We ran PBEsol on the (100) face of ordered Ga0.2Al0.8P [I-4] (4.3 Å thin film) and found that its mean distance to the nearest neighbour is 2.302 Å, its distance between the film's outermost nuclei is 3.434 Å and its shortest distance between two atoms is 2.276 Å.
When CaHgP [P-62m] is calculated with PBE, the density of states within about 0.4 eV of the Fermi level is 0.385 states/eV per atom.
When the (100) face of Al3NiRu [I4mm] (10.7 Å thin film) is calculated with PBE, the work function is 4.1 eV.
We ran HSE06@PBE on matlockite-type BaFI [P4/nmm] and found that its theoretical smallest direct gap is 4.824 eV.
When As2MnNb [P-3m1] is calculated with PBE, the volume is 17 Å³/atom.
When the (11-20) surface of Hf4Al2CN [P-3m1] (8.0 Å film) is calculated with vdW-DF-C09, the density of states within about 0.2 eV of the Fermi level is 0.605 states/eV per atom.
We ran PBE on AlGe6Si5 [Cm] (middle pair) (remark: doubtful) and found that its interaction energy of the pair (negative for attraction) is 0.014 eV.
We ran RPBE on a (0001) slab of Ge3N4 (t ≈ 8 Å, outermost N atoms replaced with As) and found that its electron affinity is 4.3 eV.
When a freestanding sheet of GeS2Sb2Te2 [R3m] (1-layer-thick film) is calculated with LDA, the cleavage energy is 0.2 J/m2.
We ran MACE-MPA-0 (machine-learned potential) on the (0001) face of Sn [P6_3/mmc] (H-capped slab of thickness 15.3 Å) and found that its surface energy relative to the bulk and H2 molecules is 0.303 J/m².
When SnS2 (P-3m1) is measured, the band gap is 2.27 eV (monolayer). When a sheet of 2H-SnS2 [P-3m1] (5 layers) is calculated with r2SCAN+D3(BJ), the theoretical band gap is 1.7 eV.
When Al2CO [R3m] is calculated with SevenNet-l3i5 (machine-learned potential), the lowest optical phonon at the zone centre (negative if imaginary) is 182.6 cm⁻¹.